Calculated properties

* gaseous Al(EtCp)Me, name: (ethylcyclopentadienyl)(methyl)aluminium: binary-encounter-Bethe (BEB) theory on G0W0 levels//ωB97X-D3(BJ) (remark: not checked against measurements) total electron impact ionisation cross-section at 8 eV 0.492 Å², total electron impact ionisation cross-section at 10 eV 1.34 Å², total electron impact ionisation cross-section at 12 eV 2.62 Å², total electron impact ionisation cross-section at 15 eV 5.41 Å², total electron impact ionisation cross-section at 20 eV 10.9 Å², total electron impact ionisation cross-section at 30 eV 18.5 Å²